DFT results

diamond cubic Si (Fd-3m), interstitial Hf, charge +2, spin 1, about C3v symmetry, nucleus: Si with 4 Si at 2.33 to 2.44 Å and 1 Hf at 2.56 Å, 2.56 Å from the atom with the most spin by DD-PBE0 on HSE06 geometries (remark: the ground state is unsure) => integrated spin magnetization in the atom's Voronoi volume 0.076 electrons
4H-silicon carbide (P63mc), interstitial Co atom, 4H polytype, charge +1, spin 1, about C3v symmetry, nucleus: Si with 4 C at 1.88 to 1.90 Å, 3.78 Å from the atom with the most spin, mean of 3 alike by DD-PBE0 on HSE06 geometries => integrated spin magnetization in the atom's Voronoi volume 0.010 electrons
baddeleyite-type hafnium oxide, vacant Hf site, charge -1, spin 1/2, about C1 symmetry, nucleus: Hf with 7 O at 2.02 to 2.26 Å, 3.1 Å from the atom with the most spin by r²SCAN on HSE06 geometries (remark: the state is in doubt) => integrated spin magnetization in the atom's Voronoi volume 0.001 electrons
β-silicon nitride, Cr-on-Si substitution, charge -1, spin 3/2, about Cs symmetry, nucleus: Si with 4 N at 1.68 to 1.75 Å, 3.01 Å from the atom with the most spin by r²SCAN on HSE06 geometries => integrated spin magnetization in the atom's Voronoi volume 0.007 electrons
α-quartz silica, Ir-on-Si substitution, charge -3, spin 1, about C1 symmetry, nucleus: Ir with 4 O at 1.91 to 2.18 Å and 1 Si at 2.23 Å, part of the defect and with the most spin by HSE (remark: the ground state is unsure) => integrated spin magnetization in the atom's Voronoi volume 1.490 electrons, site-projected net spin of s character (PAW sphere) 0.265 electrons, site-projected net spin of p character (PAW sphere) 0.013 electrons, Nd↑ − Nd↓ in the atom's PAW sphere 1.326 electrons, f-projected spin magnetization within the atom's PAW sphere 0.001 electrons
HZO (HfZrO4) (Pc), Fe-on-Hf substitution, polar orthorhombic phase, Hf and Zr in alternate (001) planes, charge -1, spin 5/2, about C1 symmetry, nucleus: Fe with 6 O at 1.97 to 2.23 Å, part of the defect and with the most spin by PBEsol on HSE06 geometries => integrated spin magnetization in the atom's Voronoi volume 4.052 electrons
rutile titanium dioxide (P42/mnm), Cu-on-Ti substitution, charge -1, spin 1, about D2h symmetry, nucleus: Ti with 6 O at 1.92 to 2.00 Å, 3.54 Å from the atom with the most spin, mean of 4 alike by HSE => integrated spin magnetization in the atom's Voronoi volume 0.006 electrons, site-projected net spin of p character (PAW sphere) 0.001 electrons, Nd↑ − Nd↓ in the atom's PAW sphere 0.005 electrons